| Formula | Case | Method | Remark | Result |
|---|---|---|---|---|
| bcc W(110) / one sheet of h-BN / bcc W(110) junction | listed from the bottom up, matched at 7:9:7 surface cells, strained by up to 1.6%, each crystal's close-packed rows turned from the last one's by 6° then 6°, taking the sheet's zigzag rows | r2SCAN+rVV10 | the same calculation in r2SCAN missed its lab check; an idealized interface; a layer is distorted or partly rebuilt | work of adhesion (between the h-BN and the upper W) 1.47 J/m² |
| fcc Cu(001) / Ru-terminated CsCl-type RuAl(001) junction | listed from the bottom up, matched at 13:10 surface cells, strained by up to 1.7%, each crystal's close-packed rows turned from the last one's by 15° | RPBE | the same calculation in r2SCAN missed its lab check; an idealized interface; a layer is distorted or partly rebuilt; a lower structure may exist | Wad of the Cu/RuAl interface with Cu below 2.57 J/m² |